Calculated properties

Calculations on a MoSb gate on amorphous HfO2 with r2SCAN with HSE06 band edges (remark: a learned potential made the glass; doubtful) yield a hole barrier height of 3.122 eV.